{"formula": "Cu2ZnSnS4", "sg": "I-4", "case": "-1.2% biaxial strain in the (001) plane", "xc": "PBEsol+D3(BJ)", "strain energy per atom [meV per atom]": 1.420, "average in-plane stress (σ_xx + σ_yy)/2 (tensile > 0) [GPa]": -1.006}
{"formula": "Mg3Cu2In", "sg": "P4/mmm", "case": "+0.75% biaxial strain in the (001) plane", "xc": "PET-MAD-S 1.6 (machine-learned potential)", "strain energy per atom [meV per atom]": 0.362, "average in-plane stress (σ_xx + σ_yy)/2 (tensile > 0) [GPa]": 0.434}
{"formula": "Na2Ga2O2SSe", "sg": "Pm, no. 6", "case": "(001) biaxial strain, ε = -2%", "xc": "DFT (r2SCAN)", "strain energy per atom [meV per atom]": 4.835, "average in-plane stress (σ_xx + σ_yy)/2 (tensile > 0) [GPa]": -2.063}
{"formula": "ZnInAsSe", "sg": "R3m, no. 160", "case": "(0001) biaxial strain, ε = -0.5%", "xc": "TM", "strain energy per atom [meV per atom]": 0.418, "average in-plane stress (σ_xx + σ_yy)/2 (tensile > 0) [GPa]": -0.583}
{"formula": "CdIn2SiO6", "sg": "R3, no. 146", "case": "(0001) biaxial strain, ε = +2.25%", "xc": "PET-OMAD-S (machine-learned potential)", "strain energy per atom [meV per atom]": 12.53, "average in-plane stress (σ_xx + σ_yy)/2 (tensile > 0) [GPa]": 7.921}
{"formula": "magnesium zinc selenide (MgZn4Se5)", "sg": "I-4m2, no. 119", "case": "(001) plane strained biaxially by -4.5%, remaining dimensions unchanged", "xc": "vdW-DF2", "strain energy per atom [meV per atom]": 37.46, "average in-plane stress (σ_xx + σ_yy)/2 (tensile > 0) [GPa]": -5.565}
{"formula": "silver mercury tin sulfide (Ag2HgSnS4)", "sg": "I-42m, no. 121", "case": "uniaxial strain ∥ [001]: -1%", "xc": "DFT (r2SCAN)", "strain energy per atom [meV per atom]": 0.202, "uniaxial stress σ (positive in tension) [GPa]": -0.265}
{"formula": "wurtzite CdTe", "sg": "P63mc", "case": "+1.5% biaxial strain in the (11-20) plane", "xc": "MS1", "strain energy per atom [meV per atom]": 2.761, "average in-plane stress (σ_xx + σ_yy)/2 (tensile > 0) [GPa]": 0.968}
{"formula": "rhodium gallium sulfide (RhGaS)", "sg": "Pmn2_1, no. 31", "case": "uniaxial strain ∥ [010]: -1%", "xc": "AM05", "strain energy per atom [meV per atom]": 0.835, "uniaxial stress σ (positive in tension) [GPa]": -1.675}
{"formula": "rhombohedral LaAlO3", "sg": "R-3c, no. 167", "case": "applied [1-100]–[11-20] shear of +0.75%", "xc": "PBEsol+D3(BJ)", "strain energy per atom [meV per atom]": 0.099, "shear stress [GPa]": 0.580}
{"formula": "copper scandium aluminum selenide (Cu2ScAlSe4)", "sg": "I-42m, no. 121", "case": "(001) plane strained biaxially by +1.5%, remaining dimensions unchanged", "xc": "PET-MAD-S 1.6 (machine-learned potential)", "strain energy per atom [meV per atom]": 4.535, "average in-plane stress (σ_xx + σ_yy)/2 (tensile > 0) [GPa]": 2.056}
{"formula": "Ca4OS3", "sg": "Pmn21", "case": "+1.2% shear strain between [100] and [010]", "xc": "BEEF-vdW", "strain energy per atom [meV per atom]": 0.047, "shear stress [GPa]": 0.049}
{"formula": "AuAsO2", "sg": "P2_1/m, no. 11", "case": "(001) biaxial strain, ε = -0.8%", "xc": "SevenNet-l3i5 (machine-learned potential)", "remark": "doubtful: it relaxed to a cell whose proportions differ from the given one's by over 8%", "strain energy per atom [meV per atom]": 0.394, "average in-plane stress (σ_xx + σ_yy)/2 (tensile > 0) [GPa]": -0.470}
{"formula": "strontium zinc oxide (SrZnO2)", "sg": "R-3m, no. 166", "case": "(10-10) biaxial strain, ε = -1%", "xc": "SevenNet-0 (machine-learned potential)", "strain energy per atom [meV per atom]": 1.445, "average in-plane stress (σ_xx + σ_yy)/2 (tensile > 0) [GPa]": -1.181}
{"formula": "gallium nitride (GaN)", "case": "applied [0001]–[1-100] shear of +4.5%", "xc": "DFT-PBEsol", "strain energy per atom [meV per atom]": 6.611, "shear stress [GPa]": 4.137}
{"formula": "In4PSb3", "sg": "R3m, no. 160", "case": "(0001) biaxial strain, ε = -4.5%", "xc": "PET-OMAD-S (machine-learned potential)", "strain energy per atom [meV per atom]": 36.93, "average in-plane stress (σ_xx + σ_yy)/2 (tensile > 0) [GPa]": -4.258}
{"formula": "indium selenide (InSe)", "sg": "C2/m, no. 12", "case": "uniaxial strain ∥ [001]: -1.5%", "xc": "vdW-DF2", "strain energy per atom [meV per atom]": 0.231, "uniaxial stress σ (positive in tension) [GPa]": -0.123}
{"formula": "CsPbCO3F", "sg": "P-6m2", "case": "+1.5% biaxial strain in the (0001) plane", "xc": "PET-OMat-S (machine-learned potential)", "strain energy per atom [meV per atom]": 2.131, "average in-plane stress (σ_xx + σ_yy)/2 (tensile > 0) [GPa]": 1.174}
{"formula": "aluminum niobium oxide (AlNbO4)", "sg": "I-4m2, no. 119", "case": "(001) biaxial strain, ε = +2%", "xc": "DFT-PBEsol", "strain energy per atom [meV per atom]": 8.954, "average in-plane stress (σ_xx + σ_yy)/2 (tensile > 0) [GPa]": 6.407}
{"formula": "CdZnS2", "sg": "R3m", "case": "+4.5% shear strain between [0001] and [11-20]", "xc": "Stillinger-Weber (force field)", "strain energy per atom [meV per atom]": 4.367, "shear stress [GPa]": 1.423}
{"formula": "indium aluminum antimonide (In4AlSb5)", "sg": "I-4m2, no. 119", "case": "applied [110]–[001] shear of +0.75%", "xc": "AM05", "strain energy per atom [meV per atom]": 0.162, "shear stress [GPa]": 0.207}
{"formula": "hexagonal HgO", "case": "uniaxial strain ∥ [0001]: +2.4%", "xc": "r2SCAN+D4", "strain energy per atom [meV per atom]": 1.527, "uniaxial stress σ (positive in tension) [GPa]": 1.277}
{"formula": "SiN2", "sg": "Pa-3", "case": "+2.4% biaxial strain in the (001) plane", "xc": "GFN1-xTB (tight binding)", "strain energy per atom [meV per atom]": 19.08, "average in-plane stress (σ_xx + σ_yy)/2 (tensile > 0) [GPa]": 15.64}
{"formula": "Li2SnGeSe3S", "sg": "Cm", "case": "+1.6% biaxial strain in the (100) plane", "xc": "DFT (r2SCAN)", "strain energy per atom [meV per atom]": 2.722, "average in-plane stress (σ_xx + σ_yy)/2 (tensile > 0) [GPa]": 1.114}
{"formula": "Sr4NiPtCu2P4", "sg": "Imm2, no. 44", "case": "(001) plane strained biaxially by +2%, remaining dimensions unchanged", "xc": "r2SCAN+SOC", "strain energy per atom [meV per atom]": 8.941, "average in-plane stress (σ_xx + σ_yy)/2 (tensile > 0) [GPa]": 3.337}
{"formula": "BaSiO3", "sg": "R-3m", "case": "-4.5% uniaxial strain along [1-100], other dimensions held", "xc": "PET-MAD-S 1.6 (machine-learned potential)", "strain energy per atom [meV per atom]": 22.80, "uniaxial stress σ (positive in tension) [GPa]": -14.43}
{"formula": "intermetallic Ta4Mo", "sg": "R-3m, no. 166", "case": "uniaxial strain ∥ [11-20]: +1.5%", "xc": "EAM (force field)", "strain energy per atom [meV per atom]": 2.641, "uniaxial stress σ (positive in tension) [GPa]": 3.260}
{"formula": "In4AlN5", "sg": "R3m", "case": "-4.5% uniaxial strain along [1-100]", "xc": "DFT (r2SCAN)", "strain energy per atom [meV per atom]": 14.93, "uniaxial stress σ (positive in tension) [GPa]": -6.898}
{"formula": "Si2CGe", "sg": "I-42d", "case": "-2.25% biaxial strain in the (001) plane, other dimensions held", "xc": "PET-OMat-S (machine-learned potential)", "strain energy per atom [meV per atom]": 14.69, "average in-plane stress (σ_xx + σ_yy)/2 (tensile > 0) [GPa]": -7.254}
{"formula": "BeZn4SeTe4", "sg": "Imm2", "case": "+1.5% biaxial strain in the (001) plane", "xc": "PET-OMAD-S+D3(BJ) (machine-learned potential)", "strain energy per atom [meV per atom]": 2.324, "average in-plane stress (σ_xx + σ_yy)/2 (tensile > 0) [GPa]": 1.025}
{"formula": "CuPN2", "sg": "I-42d, no. 122", "case": "(110) plane strained biaxially by -2.4%, remaining dimensions unchanged", "xc": "r2SCAN+D3(BJ)", "strain energy per atom [meV per atom]": 20.02, "average in-plane stress (σ_xx + σ_yy)/2 (tensile > 0) [GPa]": -14.91}
{"formula": "ZnPbF6", "sg": "R-3", "case": "+3% uniaxial strain along [1-100]", "xc": "MACE-MPA-0 (machine-learned potential)", "strain energy per atom [meV per atom]": 2.113, "uniaxial stress σ (positive in tension) [GPa]": 1.455}